## BiInSb2Te6 (C2), C2 order with 58% unlike pairs
TM results
remark: doubtful: it includes the strain energy of another functional's geometry
E_rel (reference: Imm2 ordering, 67% unlike pairs): 0.373 meV atom⁻¹